First-principles data

Q: What does r2SCAN + SOC give for LaGeSe₃ (P2₁/c)?
A: The r²SCAN energy gap with spin-orbit interaction is 1.80 eV.

Task: estimate the r2SCAN + SOC result for BaCr₂AsO₁₀ (P1̄).
Answer: r²SCAN energy gap with spin-orbit interaction 2.85 eV

Task: estimate the r2SCAN + SOC result for CeHg₃Se₂F₆ (C2/m).
Answer: r²SCAN energy gap with spin-orbit interaction 1.39 eV

Q: What does r2SCAN + SOC give for Bi₃Mg₂Nb₃O₁₄ (R3̄m)?
A: The r²SCAN energy gap with spin-orbit interaction is 2.19 eV.